Computed values

compound	case	functional	remark	result
zinc oxide	Cu(Zn) center, charge +1, spin 1, about C1 symmetry, nucleus: Zn with 4 O at 1.95 to 2.04 Å, 3.21 Å from the atom with the most spin, mean of 3 alike	DFT-HSE06	-	⁶⁷Zn quadrupolar coupling constant C_Q 11.4 MHz; electric field gradient asymmetry parameter 0.42; Voronoi spin population of the atom 0.003 electrons; PAW-sphere s spin population of the atom -0.002 electrons; d-orbital spin population in the atom's PAW sphere 0.005 electrons
neon–bromine neutral-atom pair in isolation	lowest electronic state found, classical scattering by the repulsive part of the potential, by centre-of-mass energy	scalar-relativistic ωB97M-V	not checked against measurements	momentum transfer cross-section σ_mt at a collision energy of 100 eV 2.85 Å²; momentum transfer cross-section σ_mt at a collision energy of 300 eV 1.70 Å²; momentum transfer cross-section σ_mt at a collision energy of 1000 eV 0.829 Å²; momentum transfer cross-section σ_mt at a collision energy of 3000 eV 0.374 Å²
amorphous SiO2 surface with an OH density of 4.1 nm⁻²	reaction O-H* + SiHCl3 → O-SiHCl2* + HCl (first ligand exchange), 1.45 nm² cell	r2SCAN+rVV10	one patch of a glass that a learned potential made	lower bound on the size of the imaginary frequency along the reaction coordinate at the TS 75 1/cm
Cl-terminated Si(111) (one Cl per surface Si atom)	recoil ejection of Cl from the surface, kick along the outward normal to the Cl atom, which has 1 Cl-Si bond to the surface and is outermost, 1.15 nm² cell at 0 K	r2SCAN molecular dynamics	this method missed its lab check on differences between elements' cohesive energies; from the kinematics of one elastic head-on hit from behind, so not a sputtering threshold	minimum incident He ion energy to reach the recoil threshold 13.3 eV; minimum incident Ne ion energy to reach the recoil threshold 5.25 eV; minimum incident Ar ion energy to reach the recoil threshold 4.87 eV; minimum incident Kr ion energy to reach the recoil threshold 5.81 eV; minimum incident Xe ion energy to reach the recoil threshold 7.25 eV; minimum electron kinetic energy needed to reach the recoil threshold 73.2 keV